compound; symmetry; case; method; volume [Å³/atom]
chalcopyrite zinc tin antimonide; -; (110) plane strained biaxially by +0.75%; r²SCAN+SOC; 32
Ti6In2N; Fm-3m; -; r²SCAN; 16